Simulation summary

CdZnCu4O8 in #216 | DFT-r2SCAN | magnetic moment 0.57 Bohr magnetons per atom
TaFePb2O6 in #25 | LDA+U (remark: not the ground state) | magnetic moment 0.50 Bohr magnetons per atom